Crystal	Symmetry	expt.	Method	Result
tetragonal KAlS2	I-4m2, No. 119	-	DFT (PBE)	mass per unit volume 2.33 g cm⁻³; signed distance to the hull of all other phases (positive above) 45 meV/atom; cohesive energy 3.84 eV atom⁻¹
monoclinic NaMgI3	C2/m, No. 12	-	r2SCAN meta-GGA	mass per unit volume 3.59 g cm⁻³; signed distance to the hull of all other phases (positive above) 42 meV/atom; cohesive energy 2.60 eV atom⁻¹
La2MnAs2Te	Pmmn	-	r2SCAN meta-GGA	mass per unit volume 5.85 g cm⁻³; cohesive energy 4.58 eV atom⁻¹; density of states at the Fermi energy 0.02 per eV per atom
hexagonal FeNiGe	-	-	r2SCAN meta-GGA	mass per unit volume 8.54 g cm⁻³; signed distance to the hull of all other phases (positive above) 52 meV/atom; cohesive energy 4.53 eV atom⁻¹; density of states at the Fermi energy 0.47 per eV per atom
TiCo2As	Fm-3m	-	r2SCAN meta-GGA	mass per unit volume 8.00 g cm⁻³; signed distance to the hull of all other phases (positive above) 341 meV/atom; cohesive energy 4.56 eV atom⁻¹; density of states at the Fermi energy 0.36 per eV per atom
trigonal NaCu4S4	P-3m1, No. 164	-	r2SCAN meta-GGA	mass per unit volume 4.39 g cm⁻³; signed distance to the hull of all other phases (positive above) 53 meV/atom; cohesive energy 3.59 eV atom⁻¹; density of states at the Fermi energy 0.24 per eV per atom
tetragonal CaWO4	I41/amd, No. 141	CaWO4 (I41/a): density 6.12 g/cm³ (293 K)	r2SCAN meta-GGA	mass per unit volume 5.30 g cm⁻³; signed distance to the hull of all other phases (positive above) 55 meV/atom; cohesive energy 6.39 eV atom⁻¹
hexagonal KTe	P63/mmc, No. 194	-	r2SCAN meta-GGA	mass per unit volume 3.29 g cm⁻³; signed distance to the hull of all other phases (positive above) -13 meV/atom; cohesive energy 2.58 eV atom⁻¹
cubic TmPd2In	Fm-3m, No. 225	-	DFT (PBE)	mass per unit volume 10.76 g cm⁻³; density of states at the Fermi energy 0.48 per eV per atom
rhombohedral Cu4TiS4	R3m, No. 160	-	DFT (PBE)	mass per unit volume 4.31 g cm⁻³; signed distance to the hull of all other phases (positive above) -54 meV/atom; cohesive energy 4.13 eV atom⁻¹
tetragonal CsMnF4	P4/mbm, No. 127	-	r²SCAN+U+rVV10	mass per unit volume 4.39 g cm⁻³
orthorhombic NaIr2B2	Fddd, No. 70	-	r2SCAN meta-GGA	mass per unit volume 9.99 g cm⁻³; cohesive energy 5.94 eV atom⁻¹; density of states at the Fermi energy 0.22 per eV per atom